Simulation summary

Task: estimate the SevenNet-0 (machine-learned potential) result for ZrGeO4 [Cmmm].
Answer: VRH shear modulus G 96.63 GPa, modulus of elasticity (Hill average) 248.9 GPa, isotropic Poisson ratio (VRH) 0.288, longitudinal acoustic velocity (polycrystalline average) 7.695 km s⁻¹, transverse sound velocity v<sub>t</sub> of the polycrystalline aggregate 4.198 km s⁻¹ and Debye temperature derived from elastic moduli 617.5 K

Task: estimate the PBEsol result for PdAuSn8 [C222].
Answer: longest Pd bond length in the first coordination shell 2.791 Å